GaTiGe (Cmcm)
functional: r2SCAN meta-GGA
remark: −1.80 eV on another face
energy of fluorine adsorption with the regularized-restored SCAN (r²SCAN) functional: -1.202 eV